Experimentally, unstrained GaS (P63/mmc) has a band gap of 2.53 eV. When 2H-GaS ((0001) biaxial strain, ε = -0.75%) is calculated with HSE06@PBE, the calculated energy band gap is 2.3 eV. When Al5P4Sb in Imm2 is calculated with DFT-PBE, the heat of formation is -0.5 eV atom⁻¹.